DFT results

Formula & System & Functional & Remark & log₁₀ of the net reaction rate per surface site (s⁻¹) at 150 °C, side reactions ignored & log₁₀ of the net reaction rate per surface site (s⁻¹) at 250 °C, side reactions ignored & log₁₀ of the net reaction rate per surface site (s⁻¹) at 350 °C, side reactions ignored \\
\hline
amorphous HfO2 with 6.7 OH per nm² & reaction HfCl4 → HfCl3* + Cl* at a full inhibitor layer of 1,2-ethanedithiol (bound by ethanedithiol + OH* → C2H5S2* + H2O; 3.3 per nm²), 1.19 nm² cell, gas at 10 Pa & transition-state theory on rev-vdW-DF2//r²SCAN+rVV10 & not checked against measurements; one patch of a glass that a learned potential made; the product can fall back, so it assumes a further step that takes 1 s; with estimated vibrations & -10.3 & -10.9 & -11.3 \\